Simulation summary

According to MACE-MPA-0 (machine-learned potential), TaNb3Au [Cm] has an incompressibility of 164 GPa.

At the PET-MAD-S 1.6 (machine-learned potential) level, V4SnB2Se [P-6m2] shows an incompressibility of 144 GPa.

According to GGA-PBEsol, Y2PdAg [Amm2] has an incompressibility of 81 GPa.

At the GGA-PBEsol level, Y3AgAu2Cu3In3 [Imm2] shows an incompressibility of 99 GPa.

At the HISS level, Ag2CdSiSeTe3 [Cm] shows an incompressibility of 47 GPa.

According to PET-OMAD-S (machine-learned potential), BaAgZn2 [R-3m] has an incompressibility of 41 GPa.

At the GGA-PBEsol level, Hf2InB2 [Cmmm] shows an incompressibility of 125 GPa.

According to GGA-PBEsol, LuTaN2O [Ima2] has an incompressibility of 229 GPa.

At the AFQMC level, zinc-blende aluminum antimonide shows an incompressibility of 61 GPa. When AlSb (F-43m) is measured, the bulk modulus is 59.3 GPa (single crystal, 300 K).

According to r²SCAN, BaCa3CdTe5 [Cm] has an incompressibility of 34 GPa.

According to PET-MAD-S 1.6 (machine-learned potential), YPt3Ge [P4mm] has an incompressibility of 121 GPa.

At the PET-OMat-S (machine-learned potential) level, SrMgAuSi2 [I-4m2] shows an incompressibility of 67 GPa.

At the GGA-PBEsol level, InGaAlAs3 [P3m1] shows an incompressibility of 65 GPa.

At the GGA-PBEsol level, LaPtSb [P63mc] shows an incompressibility of 95 GPa.

At the GGA-PBEsol level, Ni2P [Fm-3m] shows an incompressibility of 205 GPa.

At the LDA level, Na3ClBr2 [P-3m1] shows an incompressibility of 28 GPa.